Calculated properties

When W2TeSe3 [P-6m2] is calculated with r2SCAN+rVV10, the in-plane (ab) electron effective mass is 0.35 m_0 and the electron effective mass along c is 4.0 m_0.
When ZnB3O4(OH)3 [P21/c, No. 14] is calculated with DFT-r2SCAN, the r²SCAN energy gap without spin-orbit interaction is 5.55 eV.
When YCrPoO6 [P-31c] is calculated with DFT-HSE06, the theoretical bandgap is 1.9 eV.
We ran DFT-r2SCAN on Zr2CrCoIr2Al2 [P-4m2, No. 115] and found that its μ_0M_s is 0.12 T and its spin polarization at the Fermi level is -8 %.
When CsNa2TcO4 [I-42m, No. 121] is calculated with DFT-r2SCAN, the Weiss temperature θ_W is -15 K.
When Rb2K2ZnBi2 [R-3m] is calculated with r2SCAN + SOC, the valence-band spin splitting is 0.00 meV, the valence-band spin-splitting strength α_v is 0.00 eV Å, the conduction-band spin splitting is 0.00 meV and the conduction-band spin-splitting coefficient α is 0.00 eV Å.
When Cs3Tl2Br7 [I4/mmm, No. 139] is calculated with r2SCAN+rVV10, the optical dielectric constant (real part, 633 nm) is 3.6 and the absorptive part ε_2 of the complex permittivity for 633 nm light is 0.65.
We ran r2SCAN+rVV10 shifted to the HSE06 gap on RbBa2US5 [Immm, No. 71] and found that its zero-frequency electronic refractive index is 2.21, its ion-clamped dielectric constant is 4.90, its n(589 nm) is 2.40, its long-wavelength birefringence is 0.108, its refractive-index anisotropy at 589 nm is 0.115 and its direct optical absorption onset E_onset at 1 μm⁻¹ is 2.45 eV.